interstitial carbon at an asymmetric 70° grain boundary in hexagonal close-packed ruthenium, boundary planes (10 -6 -4 1)/(8 -6 -2 -9), site ranked 69 of 94 from the most stable by a learned potential, 0.99 solute atoms per nm² by r2SCAN → shortest C-Ru distance 1.91 Å, Bader charge of the C solute -0.71 e, Voronoi volume of the C solute 10.1 Å³